Simulation summary

DFT (PBE) gives potassium tetrahydridoborate (space group P4/nmm) a density of 1.23 g/cm³, an energy above competing phases of 32 meV/atom and a cohesive energy of 3.07 eV/atom. Experimentally, KBH4 (Fm-3m) has a density of 1.178 g/cm³. r2SCAN meta-GGA gives ordered VSe$_{0.25}$S$_{0.75}$ (space group Pmm2) a density of 4.81 g/cm³, an energy above competing phases of 13 meV/atom and a cohesive energy of 5.00 eV/atom.